According to r2SCAN, Ru2TlP2 [No. 139] has an atomic volume of 21 A^3/atom.